Computed values

## AlMnPt2, (110) slab, thickness ≈ 12 Å, In substituted for the outermost Al
DFT-LDA results
work function: 4.53 eV

## PtZn3 in Pm-3m, Cu on the Pt site, substituted fraction x = 1/8
HSE06 hybrid DFT results
density of states within about 0.4 eV of the Fermi level: 0.249 states/eV per atom

## Ag2AlBiS4 in Pmn21
revM11 results
calculated widest gap near the Fermi level: 6.485 eV
calculated gap between filled and empty levels: 6.485 eV

## Be12Fe in I4/mmm, neutral Fe vacancy, Be-rich environment, 52 atoms per supercell
MACE-MPA-0 (machine-learned potential) results
defect formation energy: 1.93 eV